First-principles data

We ran PET-OMat-S (machine-learned potential) on YAgAs [P-6m2] and found that its bulk modulus K is 78 GPa.
We ran DFT-PBEsol on MgZn4HgSe4Te2 [Cm] and found that its bulk modulus K is 54 GPa.
We ran DFT-PBEsol on NaCaLaBr6 [P3] and found that its bulk modulus K is 35 GPa.
When Ga2AlPAs2 [I-4m2] is calculated with GFN1-xTB (tight binding), the bulk modulus K is 62 GPa.